- CuDyAs2 (P4/nmm): r2SCAN (remark: 4f levels left out) calculated VBM–CBM gap 0.00 eV
- Ga4IrRhEr2 (Amm2): r2SCAN (remark: 4f moments left out) net magnetic moment μ 0.00 μB per atom
- LiLaGe (P-62m), (11-20) surface: PBE E_surf 1.00 J/m^2
- Rh2CsSbAs (I4mm): PBE mass density 6.69 g/cc, decomposition energy (negative if stable) -6 meV atom⁻¹, cohesive energy of the solid 4.12 eV per atom, total DOS at the Fermi energy 0.32 per eV per atom